a regular Zn-O bond near the interface of amorphous HfO2 on amorphous InGaZn4O7, 0.2 Å into the amorphous HfO2 from interface 1, total charge 0, reaction: Zn-O + H2 → Zn-H + H-O
functional: HSE06 + transition-state theory with a kT/h prefactor
remark: one path at one site in one model; an end point may not be fully relaxed; not checked against measurements
zero-point-corrected log10 of the reverse reaction rate in s⁻¹ at 125 °C: 0.7
zero-point-corrected log10 of the reverse reaction rate in s⁻¹ at 400 °C: 5.9

ordinary oxygen site in the vicinity of the interface of amorphous Al<sub>2</sub>O<sub>3</sub> on amorphous In<sub>3</sub>GaZn<sub>2</sub>O<sub>8</sub>, 3.9 Å into the amorphous In3GaZn2O8 from interface 1, total charge +1, reaction: O-H → H on another O, sought towards the channel's middle
functional: HSE06 + transition-state theory with a kT/h prefactor
remark: one path at one site in one model; may include a change elsewhere in the stack; more than one step, with one saddle converged; the products have a lower arrangement; not checked against measurements
zero-point-corrected log10 of the reverse reaction rate in s⁻¹ at 125 °C: 8.9
zero-point-corrected log10 of the reverse reaction rate in s⁻¹ at 400 °C: 10.7

near-interface N dangling bond back-bonded to three Ga for Si<sub>3</sub>N<sub>4</sub> on polar GaN faces, 0.9 Å into the GaN from interface 2, the N face, (000-1), of GaN against Si3N4, total charge 0, reaction: N• + H2 → N-H + H
functional: LC-ωPBE + transition-state theory with a kT/h prefactor
remark: one path at one site in one model; the released atom ends up bonded, not free; not checked against measurements
zero-point-corrected log10 of the reverse reaction rate in s⁻¹ at 125 °C: -0.8
zero-point-corrected log10 of the reverse reaction rate in s⁻¹ at 400 °C: 5.1

an O vacancy near the interface of amorphous Al2O3 on amorphous InGaZnO4, 0.4 Å into the amorphous Al2O3 from interface 2, total charge 0, reaction: the O vacancy + H2 → 2 H on its cations
functional: HSE06 + transition-state theory with a kT/h prefactor
remark: one path at one site in one model; the H2 is bound to the site; not checked against measurements
zero-point-corrected log10 of the reverse reaction rate in s⁻¹ at 125 °C: 1.1
zero-point-corrected log10 of the reverse reaction rate in s⁻¹ at 400 °C: 6.2

oxygen vacancy near the a-SiO<sub>2</sub>/a-InGaZnO<sub>4</sub> interface (model 2), 6.6 Å into the amorphous InGaZnO4 from interface 1, total charge +1, reaction: H in the O vacancy → the vacancy + H on a nearby anion
functional: HSE06 + transition-state theory with a kT/h prefactor
remark: one path at one site in one model; the products have a lower arrangement; not checked against measurements
zero-point-corrected log10 of the reverse reaction rate in s⁻¹ at 125 °C: 0.0
zero-point-corrected log10 of the reverse reaction rate in s⁻¹ at 400 °C: 5.5

carbon dangling bond (C on a top-layer Si site, with three C neighbors) near the interface between SiO<sub>2</sub> and the polar faces of 4H-SiC (model 4), 0.9 Å into the 4H-SiC from interface 1, the Si face, (0001), of 4H-SiC against SiO2, total charge 0, reaction: C-H + H2O → C-OH + H2
functional: r2SCAN+rVV10 + transition-state theory with a kT/h prefactor
remark: one path at one site in one model; the products have a lower arrangement; not checked against measurements
zero-point-corrected log10 of the reverse reaction rate in s⁻¹ at 125 °C: -8.3
zero-point-corrected log10 of the reverse reaction rate in s⁻¹ at 400 °C: 0.6

Si dangling bond backed by two Si and one O near the SiO<sub>2</sub>/Si<sub>0.75</sub>Ge<sub>0.25</sub>(001) interface, with the Si<sub>0.75</sub>Ge<sub>0.25</sub> strained to Si, 0.7 Å into the Si0.75Ge0.25 from interface 2, total charge 0, reaction: Si-H + H′2 → Si-H′ + HH′
functional: HISS + transition-state theory with a kT/h prefactor
remark: one path at one site in one model; the products have a lower arrangement; the same calculation in HSE06 missed its lab check
zero-point-corrected log10 of the reverse reaction rate in s⁻¹ at 125 °C: -5.9
zero-point-corrected log10 of the reverse reaction rate in s⁻¹ at 400 °C: 2.0

three-coordinated Si defect (2 × Si, 1 × O neighbors) near the interface of Si(001) with HfSiO<sub>4</sub>, 0.6 Å into the Si from interface 2, the lower (001) face of Si against HfSiO4, total charge 0, reaction: Si• + HF → Si-F + H
functional: HISS + transition-state theory with a kT/h prefactor
remark: one path at one site in one model; the released atom ends up bonded, not free; an end point may not be fully relaxed; more than one step, with one saddle converged; not checked against measurements
zero-point-corrected log10 of the reverse reaction rate in s⁻¹ at 125 °C: -13.2
zero-point-corrected log10 of the reverse reaction rate in s⁻¹ at 400 °C: -2.3

O vacancy in the vicinity of the a-In<sub>2</sub>O<sub>3</sub>/a-HfO<sub>2</sub> interface, 2.4 Å into the amorphous In2O3 from interface 1, total charge +2, reaction: H in the O vacancy + H on a nearby anion → the vacancy + H2
functional: HSE06 + transition-state theory with a kT/h prefactor
remark: one path at one site in one model; an end point may not be fully relaxed; may include a change elsewhere in the stack; not checked against measurements
zero-point-corrected log10 of the reverse reaction rate in s⁻¹ at 125 °C: 9.6
zero-point-corrected log10 of the reverse reaction rate in s⁻¹ at 400 °C: 11.2

an O vacancy near the interface of amorphous Al2O3 on amorphous InGaZn4O7, 1.4 Å into the amorphous InGaZn4O7 from interface 2, total charge +1, reaction: H in the O vacancy → the vacancy + H on a nearby anion
functional: r2SCAN + transition-state theory with a kT/h prefactor
remark: one path at one site in one model; the products have a lower arrangement; not checked against measurements
zero-point-corrected log10 of the reverse reaction rate in s⁻¹ at 125 °C: 5.6
zero-point-corrected log10 of the reverse reaction rate in s⁻¹ at 400 °C: 8.8

unsaturated Ga bond with As_2O back-bonds near the interface of Al<sub>2</sub>O<sub>3</sub> on cation-terminated In<sub>0.5</sub>Ga<sub>0.5</sub>As(001), 0.5 Å into the In0.5Ga0.5As from interface 2, the lower cation-terminated (001) face of In0.5Ga0.5As against Al2O3, total charge 0, reaction: Ga-H + H2O → Ga-OH + H2
functional: r2SCAN + transition-state theory with a kT/h prefactor
remark: one path at one site in one model; an end point may not be fully relaxed; more than one step, with one saddle converged; the path dips below its end; the products have a lower arrangement; not checked against measurements
zero-point-corrected log10 of the reverse reaction rate in s⁻¹ at 125 °C: 6.3
zero-point-corrected log10 of the reverse reaction rate in s⁻¹ at 400 °C: 9.2

near-interface O vacancy in GeO<sub>2</sub>/Ge(001), 0.6 Å into the amorphous GeO2 from interface 1, total charge 0, reaction: Ge-Ge + H2O → Ge-OH + H-Ge
functional: r2SCAN + transition-state theory with a kT/h prefactor
remark: one path at one site in one model; an end point may not be fully relaxed; may include a change elsewhere in the stack; not checked against measurements
zero-point-corrected log10 of the reverse reaction rate in s⁻¹ at 125 °C: -1.0
zero-point-corrected log10 of the reverse reaction rate in s⁻¹ at 400 °C: 4.9

SiO2 on Si(001), Si dangling bond (backed by three Si, a model of the Pb1 centre) near the interface, 0.6 Å into the Si from interface 2, total charge 0, reaction: Si-H + HF → Si-F + H2
functional: r2SCAN+rVV10 + transition-state theory with a kT/h prefactor
remark: one path at one site in one model; the products have a lower arrangement; not checked against measurements
zero-point-corrected log10 of the reverse reaction rate in s⁻¹ at 125 °C: -11.8
zero-point-corrected log10 of the reverse reaction rate in s⁻¹ at 400 °C: -1.5

an N dangling bond (backed by two Si) near the interface of Si3N4 on Si(001), 1.6 Å into the amorphous Si3N4 from interface 2, total charge +1, reaction: N-H → bare N + H in a nearby bond
functional: r2SCAN + transition-state theory with a kT/h prefactor
remark: one path at one site in one model; the atom ends bonded to another, not bare; a carrier stays in the bands, so the reacting atoms have another charge; not checked against measurements
zero-point-corrected log10 of the reverse reaction rate in s⁻¹ at 125 °C: 1.0
zero-point-corrected log10 of the reverse reaction rate in s⁻¹ at 400 °C: 6.1

ordinary oxygen site in the vicinity of the interface of amorphous HfO<sub>2</sub> on amorphous In<sub>3</sub>GaZn<sub>2</sub>O<sub>8</sub>, 2.8 Å into the amorphous In3GaZn2O8 from interface 2, total charge +1, reaction: O-H → H on another O, sought towards the channel's middle
functional: HSE06 + transition-state theory with a kT/h prefactor
remark: one path at one site in one model; the products have a lower arrangement; not checked against measurements
zero-point-corrected log10 of the reverse reaction rate in s⁻¹ at 125 °C: 8.8
zero-point-corrected log10 of the reverse reaction rate in s⁻¹ at 400 °C: 10.7

ordinary oxygen site in the vicinity of the interface of amorphous HfO<sub>2</sub> on amorphous InGa<sub>3</sub>Zn<sub>2</sub>O<sub>8</sub>, 3.4 Å into the amorphous HfO2 from interface 1, total charge +1, reaction: O-H → H on another O, sought towards the channel's middle
functional: HSE06 + transition-state theory with a kT/h prefactor
remark: one path at one site in one model; an end point may not be fully relaxed; may include a change elsewhere in the stack; the path dips below its end; not checked against measurements
zero-point-corrected log10 of the reverse reaction rate in s⁻¹ at 125 °C: 3.4
zero-point-corrected log10 of the reverse reaction rate in s⁻¹ at 400 °C: 7.5